crystal, space group, theory, result
K4Na2BiP (potassium sodium bismuth phosphide), P-6m2, r2SCAN+rVV10, enthalpy of formation -0.45 eV per atom
Cu3NbTe3S, R3m, r2SCAN+rVV10, Pugh's ductility index (B/G) 1.54; longitudinal acoustic velocity 3.58 km s⁻¹; shear wave velocity 2.11 km s⁻¹; average speed of sound 2.34 km s⁻¹; Debye temperature (ΘD) 240 K; theoretical minimum κL 0.52 W m-1 K-1
Pd2Cu2P (palladium copper phosphide), Ccc2, DFT-r2SCAN, density of states at the Fermi level 0.35 per eV per atom
KLiThTe3 (potassium lithium thorium telluride), Cmcm, r2SCAN+rVV10, Te 5s-band center vs. VBM (occupied states) -9.73 eV; Te 5p orbital occupancy per atom 4.7; Te 5p-band center vs. VBM (occupied states) -1.31 eV
Tm2In intermetallic, P63/mmc, DFT-r2SCAN, mean Tm Bader volume 20.5 Å^3; mean In Bader volume 38.9 Å^3
WNi2Rh intermetallic, Pnma, DFT-r2SCAN, mean W Bader volume 13.3 Å^3; mean Ni Bader volume 10.8 Å^3; mean Rh Bader volume 14.9 Å^3
Sr2PdAuN, P4/mmm, DFT-r2SCAN, ε2 at 0.5 eV excluding the intraband (Drude) term 34; ε2 at 0.75 eV excluding the intraband (Drude) term 13; ε2 at 1 eV excluding the intraband (Drude) term 7.1; ε2 at 1.25 eV excluding the intraband (Drude) term 6.0; ε2 at 1.5 eV excluding the intraband (Drude) term 5.6; ε2 at 2 eV excluding the intraband (Drude) term 6.1
CoPd2Se4 (cobalt palladium selenide), C2/m, DFT-r2SCAN, ρλ along the worst axis 21.6 ×10⁻¹⁶ Ω m²; charge-current spin polarization Pj 24 %
MgHgS2 (magnesium mercury sulfide), P-4m2, DFT-r2SCAN, in-plane (ab) hole effective mass 0.92 m_0; hole effective mass along c 1.3 m_0
ScRhCuGa intermetallic, F-43m, DFT-r2SCAN, R at λ = 450 nm 40 %; R at λ = 550 nm 39 %; R at λ = 633 nm 50 %; R at λ = 650 nm 51 %
NiPd3Ge4 (nickel palladium germanide), Pm, DFT-r2SCAN, ε2 at 3 eV excluding the intraband (Drude) term 15; ε2 at 5 eV excluding the intraband (Drude) term 9.5
C12H18BrNO3, P21, r2SCAN+rVV10, average QTAIM charge of C 0.36 e; average QTAIM charge of H 0.04 e; average QTAIM charge of O -1.19 e; average QTAIM charge of N -1.27 e; average QTAIM charge of Br -0.21 e